| crystal | system | theory | remark | smallest pseudocubic lattice constant [angstrom] | middle pseudocubic lattice parameter [angstrom] | longest pseudocubic axis [angstrom] |
|---|---|---|---|---|---|---|
| La-doped polar orthorhombic ZrO₂ (Pca2₁) with La on 12.5% of cation sites and charge-compensating vacancies on 3.12% of O sites | in-plane lattice fixed to the polar phase's (001) plane at -2% biaxial strain, most stable orientation of this phase, one Zr₂₈La₄O₆₂ special quasirandom structure | r2SCAN meta-GGA | not checked against measurements; the best-oriented polar phase is strongly distorted | 5.047 | 5.190 | 5.348 |
| monoclinic (P21/c) Hf0.5Zr0.5O2 with Mg on 3.12% of the cation sites, compensating vacancies on 1.56% of the O sites and uncompensated vacancies on 1.56% of the O sites | stress-free, one quasi-random Zr16Hf15MgO62 cell | r2SCAN meta-GGA | not checked against measurements | 5.136 | 5.191 | 5.307 |
| antipolar orthorhombic (Pbca) HfO2 with Gd on 12.5% of the cation sites and compensating vacancies on 3.12% of the O sites | clamped to the polar phase's (111) plane at 0% biaxial strain, in its own lowest orientation, one quasi-random Hf28Gd4O62 cell | r²SCAN+rVV10 | not checked against measurements | 5.053 | 5.124 | 5.234 |
| antipolar o-ZrO₂ (Pbca) with Ce substituted at 12.5% of the cation sites | in-plane lattice fixed to the polar phase's (001) plane at 0% biaxial strain, most stable orientation of this phase, one Zr₂₈Ce₄O₆₄ special quasirandom structure | r²SCAN+rVV10 | not checked against measurements | 5.093 | 5.112 | 5.307 |
| orthorhombic antipolar ZrO₂ (space group No. 61, Pbca) containing indium on 6.25% of its cation sites and charge-balancing oxygen vacancies on 1.56% of its O sites | in-plane lattice fixed to the polar phase's (111) plane at -2% biaxial strain, most stable orientation of this phase, one Zr₃₀In₂O₆₃ special quasirandom structure | DFT (PBEsol) | not checked against measurements | 5.004 | 5.058 | 5.210 |
| tetragonal P42/nmc ZrO₂ with Sr and Nb substituting 6.25% and 12.5% of the cations, respectively | stress-free, Zr₂₆Nb₄Sr₂O₆₄ SQS supercell, one configuration | r²SCAN+rVV10 | not checked against measurements; the tetragonal cell is distorted, and is tetragonal only on average | 5.097 | 5.119 | 5.311 |
| Ba-doped polar orthorhombic ZrO₂ (Pca2₁) with Ba on 6.25% of cation sites and charge-compensating vacancies on 3.12% of O sites | in-plane lattice fixed to the polar phase's (111) plane at +2% biaxial strain, most stable orientation of this phase, one Zr₃₀Ba₂O₆₂ special quasirandom structure | DFT (PBEsol) | not checked against measurements; the best-oriented polar phase is strongly distorted | 5.098 | 5.172 | 5.283 |
| non-polar orthorhombic (Pbcn) ZrO2 with Y on 6.25% of the cation sites and Cl on 3.12% of the anion sites | stress-free, one quasi-random Zr30Y2O62Cl2 cell | r²SCAN+rVV10 | not checked against measurements | 5.062 | 5.242 | 5.675 |
| P42/nmc-phase ZrO₂ whose cation sites are 12.5% Al and whose O sites are 3.12% vacant, the vacancies compensating the dopant | in-plane lattice fixed to the polar phase's (001) plane at 0% biaxial strain, most stable orientation of this phase, one Zr₂₈Al₄O₆₂ special quasirandom structure | r²SCAN+rVV10 | not checked against measurements; the tetragonal cell is distorted, and is tetragonal only on average | 5.027 | 5.061 | 5.243 |
| N-doped antipolar Pbca HfO₂ (3.12% of anion sites) with charge-compensating vacancies on 1.56% of the O sites | constrained to polar-phase (001) (ε_biaxial = 0%), own most stable orientation, Hf₃₂O₆₁N₂ per cell | r²SCAN+rVV10 | not checked against measurements | 5.020 | 5.057 | 5.227 |
| orthorhombic antipolar ZrO₂ (space group No. 61, Pbca) containing gallium on 12.5% of its cation sites and charge-balancing oxygen vacancies on 3.12% of its O sites | in-plane lattice fixed to the polar phase's (111) plane at -2% biaxial strain, most stable orientation of this phase, one Zr₂₈Ga₄O₆₂ special quasirandom structure | r2SCAN meta-GGA | not checked against measurements | 5.009 | 5.055 | 5.217 |
| HfO₂:Y,P (3.12 and 3.12 cat%, respectively) in the monoclinic P21/c phase | stress-free, Hf₃₀YPO₆₄ SQS supercell, one configuration | r²SCAN+rVV10 | not checked against measurements | 5.116 | 5.157 | 5.337 |
| P42/nmc-phase Hf₀.₅Zr₀.₅O₂ whose cation sites are 6.25% K and whose O sites are 4.69% vacant, the vacancies compensating the dopant | stress-free, Hf₁₅Zr₁₅K₂O₆₁ SQS supercell, one configuration | r2SCAN meta-GGA | not checked against measurements; the tetragonal cell is distorted, and is tetragonal only on average | 5.126 | 5.130 | 5.173 |
| orthorhombic antipolar Hf₀.₅Zr₀.₅O₂ (space group No. 61, Pbca) containing sodium on 6.25% of its cation sites and charge-balancing oxygen vacancies on 4.69% of its O sites | stress-free, Hf₁₅Zr₁₅Na₂O₆₁ SQS supercell, one configuration | r2SCAN meta-GGA | not checked against measurements | 5.025 | 5.128 | 5.241 |
| tetragonal (P42/nmc) Hf0.25Zr0.75O2 with Ga on 6.25% of the cation sites and compensating vacancies on 1.56% of the O sites | stress-free, one quasi-random Zr23Hf7Ga2O63 cell | HSE06 hybrid DFT | not checked against measurements | 5.061 | 5.062 | 5.193 |
| antipolar orthorhombic (Pbca) Hf0.5Zr0.5O2 with Sc on 12.5% of the cation sites and compensating vacancies on 3.12% of the O sites | clamped to the polar phase's (001) plane at -2% biaxial strain, in its own lowest orientation, one quasi-random Hf14Zr14Sc4O62 cell | DFT (PBEsol) | not checked against measurements | 4.937 | 5.105 | 5.222 |
| tetragonal P42/nmc Hf₀.₅Zr₀.₅O₂ with Ge and Ce substituting 3.12% and 3.12% of the cations, respectively | stress-free, Hf₁₅Zr₁₅GeCeO₆₄ SQS supercell, one configuration | DFT-LDA | not checked against measurements | 5.024 | 5.037 | 5.094 |
| tetragonal P42/nmc HfO₂ co-doped with Sc on 6.25% of cation sites and H on 3.12% of anion sites | stress-free, Hf₃₀Sc₂O₆₂H₂ SQS supercell, one configuration | r2SCAN meta-GGA | not checked against measurements | 5.058 | 5.062 | 5.193 |